Calculated properties

rev-vdW-DF2 run on surface reaction HCOOH* → HCO* + OH* on Ru(0001) precovered with 1.3 (Cp)/nm², slab area 1.59 × 10⁻¹⁴ cm² per cell finished: C-O distance in the transition state (breaking bond) = 1.97 Å, magnitude of the transition state's imaginary frequency (rigid slab) = 276 cm-1, net Bader charge on the adsorbate in the transition state = -0.80 e, zero-point correction to the forward barrier = -0.05 eV
rev-vdW-DF2 run on HCOOH* → HCO* + OH* on rhodium(111) with a preadsorbed acac layer of 1.3 acac per nm², 1.57 nm² cell, acac: acetylacetonate (remark: the barrier may be too high, as the path starts above the reactants' lowest state) finished: C-O distance in the transition state (breaking bond) = 2.02 Å, magnitude of the transition state's imaginary frequency (rigid slab) = 248 cm-1, net Bader charge on the adsorbate in the transition state = -0.58 e, zero-point correction to the forward barrier = -0.05 eV
rev-vdW-DF2 run on reaction CH3OH* → CH3* + OH* on Ir(211) precovered with 1.6 (MeCp) per nm², slab area 1.82 × 10⁻¹⁴ cm² per cell (remark: a lower path, on which other bonds change too, may exist) finished: C-O distance in the transition state (breaking bond) = 1.85 Å, magnitude of the transition state's imaginary frequency (rigid slab) = 595 cm-1, net Bader charge on the adsorbate in the transition state = -0.12 e, zero-point correction to the forward barrier = -0.12 eV